Computed values

WC gives Au3TaSe2Te2 (Cmm2) (on the lattice of Ag3TaSe2Te2) a calculated lowest direct band-gap energy E_dir of 1.125 eV.